Computed values

CsZnGaAs2 (Pnma) | HSE06+D3 | calculated energy band gap 0.89 eV
TlBiSe2 (P4/mmm) | r2SCAN+rVV10 | net magnetization 0.00 μB/atom
modified-fluorite RuO2, double counting: following, bands: r2scan, kelvin: 600 | r2SCAN+DMFT at 600 K, paramagnetic, with an assumed rate for phonons (remark: with mostly assumed scattering) | ρ(T = 600 K) calculated within DMFT 96 μΩ-cm | DMFT Seebeck coefficient at 600 K 6 μV K⁻¹
TiGeO4 (Pmmm) | r2SCAN | cell volume per atom 9.9 Å³ per atom
ScTiFeCo (F-43m) | r2SCAN | cell volume per atom 14.1 Å³ per atom
CdNiPd2O6 (Cmmm), temperature: 300 | Boltzmann equation in PET-MAD, on a structure that the potential relaxed and DFT didn't | ratio of coherences' conductivity κ_C to total lattice thermal conductivity at 300 K (Boltzmann equation, machine-learned force field) 0.89 % | Γ_4ph/Γ_total of heat-carrying modes (300 K, BTE, ML potential) 5.7 % | phonon mean free path at 50% cumulative lattice thermal conductivity at 300 K (BTE, machine-learning potential) 123.5 nm | κ_lat (a axis, 300 K, MLIP-BTE) 24.37 W m-1 K-1 | lattice thermal conductivity along the b axis at 300 K from the Boltzmann transport equation with a machine-learning potential 21.90 W m-1 K-1 | lattice thermal conductivity along [001] at 300 K obtained by solving the BTE with MLIP force constants 30.33 W m-1 K-1
SrHfGeO5 (C2/c), temperature: 300 | Boltzmann equation in PET-MAD, on a structure that the potential relaxed and DFT didn't | ratio of coherences' conductivity κ_C to total lattice thermal conductivity at 300 K (Boltzmann equation, machine-learned force field) 13.39 % | Γ_4ph/Γ_total of heat-carrying modes (300 K, BTE, ML potential) 7.6 % | phonon mean free path at 50% cumulative lattice thermal conductivity at 300 K (BTE, machine-learning potential) 10.8 nm | κ_lat (a axis, 300 K, MLIP-BTE) 2.79 W m-1 K-1 | lattice thermal conductivity along the b axis at 300 K from the Boltzmann transport equation with a machine-learning potential 2.97 W m-1 K-1 | lattice thermal conductivity along [001] at 300 K obtained by solving the BTE with MLIP force constants 2.12 W m-1 K-1
La3BiO3 (C2/c) | r2SCAN | incompressibility 59 GPa